Computed values

[r2SCAN] LaCo2Ge (P63/mmc, hexagonal): permittivity at 633 nm (ε1) = -4.2, permittivity at 633 nm (ε2) = 17
[r2SCAN] Sc2Zn3Al (P63/mmc, hexagonal): permittivity at 633 nm (ε1) = -4.7, permittivity at 633 nm (ε2) = 17
[r2SCAN] Sr2CuS3 (Immm, orthorhombic): permittivity at 633 nm (ε1) = 5.2, permittivity at 633 nm (ε2) = 0.73
[r2SCAN+rVV10] RbIBr3 (Pmmn, orthorhombic): permittivity at 633 nm (ε1) = 6.2, permittivity at 633 nm (ε2) = 0.97
[r2SCAN] Mn3Ni (P4/mmm, tetragonal): permittivity at 633 nm (ε1) = 3.7, permittivity at 633 nm (ε2) = 13
[r2SCAN] Sr2MgZn7 (P-4m2): permittivity at 633 nm (ε1) = -15, permittivity at 633 nm (ε2) = 11
[r2SCAN] Ca5Rh2Au (I4/mcm, tetragonal): permittivity at 633 nm (ε1) = -3.4, permittivity at 633 nm (ε2) = 15
[r2SCAN] Nb5Ge3 (I4/mcm): permittivity at 633 nm (ε1) = 2.5, permittivity at 633 nm (ε2) = 25